Simulation summary

Within r²SCAN, the (10$\bar{1}$4) surface plane of N$_2$SrTa [No. 166] is found to have a surface energy of 0.75 J/m2.

Within r²SCAN, the (2 1 1) surface plane of LaPd$_2$Si [No. 62] is found to have a surface energy of 1.08 J/m2.

Within r²SCAN, the (10-1) surface of Mg3Co2O6 [C2/m] (no spin) is found to have a surface energy of 1.33 J/m2.

The (001) surface of CsSrRh4Ge4 [P4/mmm] (another cut) was studied in r²SCAN, where its surface energy equals 0.51 J/m2.

The (1 0 0) surface plane of cubic O$_3$SrV was studied in r²SCAN, where its surface energy equals 1.26 J/m2.

Within r2SCAN+rVV10, the (2 1 1) surface plane of AlLa$_3$ [No. 221] is found to have a surface energy of 1.06 J/m2.

The (2 1 3) surface plane of H$_4$MgN$_2$ [No. 122] was studied in r2SCAN+rVV10 (remark: may be polar), where its surface energy equals 0.56 J/m2.

The (10$\bar{1}$0) surface plane of BaPt [No. 194] was studied in r2SCAN+rVV10, where its surface energy equals 0.74 J/m2.

Within r²SCAN, the (100) surface of Cs4Zr6SbTe11 [Pm] is found to have a surface energy of 0.24 J/m2.

Within r²SCAN, the (2 2 1) surface plane of A15 GeMo$_3$ is found to have a surface energy of 2.77 J/m2.

The (112) surface of LaCoSi3 [I4mm] (no spin) was studied in r²SCAN, where its surface energy equals 1.28 J/m2.

The (0001) surface plane of KNb$_2$Se$_4$ [No. 164] was studied in r²SCAN, where its surface energy equals 0.05 J/m2.

Within r2SCAN+rVV10, the (0 0 1) surface plane of As$_6$Cs$_3$Rh$_4$Zn$_2$ [No. 139] is found to have a surface energy of 0.48 J/m2.

The (1 1 3) surface plane of Al$_3$AuIr$_5$Zr [No. 123] was studied in r²SCAN, where its surface energy equals 2.45 J/m2.

Within r²SCAN, the (1 0 5) surface plane of CuPdPt [No. 107] is found to have a surface energy of 1.82 J/m2.

Within r2SCAN+rVV10, the (10$\bar{1}$0) surface plane of B$_2$LaTa$_3$ [No. 191] is found to have a surface energy of 2.18 J/m2.